Computed values

crystal  functional  remark  result
Pm-3m MgAg(100) on P-43m Cu3TaTe4(100)  r2SCAN+rVV10  this method failed a lab check: work of separation  interfacial work of separation 1.04 J/m²
cubic ScAl3(111) on hexagonal ZnO(11-20)  r2SCAN+rVV10 with HSE06 band edges  this method failed a lab check: a barrier's change between two metals on one substrate  n-SBH -0.09 eV; p-SBH 2.61 eV
bilayer with Sb2Te2Se on top of ZrNBr  r2SCAN+rVV10  -  adhesion energy 13.50 meV/Å²; interlayer separation 3.658 angstrom; potential step due to the interface dipole 0.03 eV
cubic PbSe(111)/trigonal Er2O2Se(0001) stack  r2SCAN+rVV10 with HSE06 band edges  4f levels left out  valence band discontinuity ΔEv (positive if higher in PbSe) 0.76 eV